With SevenNet-l3i5 (machine-learned potential), we obtain for LiLuZn (P-62m) a mean atomic volume of 20 A^3/atom.

With DFT-PBEsol, we obtain for TiTaInC (P63mc) a bulk resistivity at room temperature of 22 μΩ cm.

Calculations on Pd4Ag (C2/m) with PBEsol+SOC yield a calculated Eg of 0.0 eV.

With hybrid DFT (HSE06), we obtain for WRh (P4/nmm) (on the lattice of WAg) a density of states within about 0.2 eV of the Fermi energy of 0.666 states/eV per atom.